DFT results

[SOGGA] rhombohedral Co-Pd-Ni compound Co₅PdNi₂ in R3m, at 15 GPa: density of states N(E) averaged over approximately E_F ± 0.2 eV = 1.146 states/eV per atom, spin polarization near E_F = -71.22 %, largest atomic spin magnetic moment = 1.685 μ_B
[r2SCAN+D3(BJ)] trigonal HfMoVS₆ (hafnium molybdenum vanadium sulfide) in P312: spin polarization near E_F = 97.94 %, largest atomic spin magnetic moment = 1.497 μ_B
[WC] Sr2RhCdN in P4/mmm: density of states N(E) averaged over approximately E_F ± 0.2 eV = 0.415 states/eV per atom
[r2SCAN] tetragonal Co₂PdSi₂ (cobalt palladium silicide) in P4/mbm, +2.4% biaxial strain in the (100) plane, other dimensions held: theoretical band gap = 0.00 eV
[HSE06+D3] rhombohedral Br₆CGa₄O in R3m, at 1 GPa: theoretical band gap = 3.03 eV
[PBEsol] Fe2AgAl3 in P4/mmm (remark: without LO-TO splitting): ω_max(Γ) = 345 1/cm
[MACE-MPA-0 (machine-learned potential)] cubic K₂HfRuO₆ (potassium hafnium ruthenium oxide) in Fm3̄m: polycrystalline longitudinal elastic wave velocity v_l = 6.744 km/s, polycrystalline shear wave velocity = 3.798 km/s, Debye characteristic temperature from elastic data = 533.5 K
[PBEsol+DMFT] Ag3CuF8 in R-3m: theoretical band gap = 0.00 eV